Within HSE06, an atomically thin sheet of SnO (Pmn21, No. 31) (thickness of 4 layers) is found to have a computed smallest direct gap of 2.773 eV. In experiments on bulk SnO (P4/nmm), the smallest direct gap is 2.27 eV.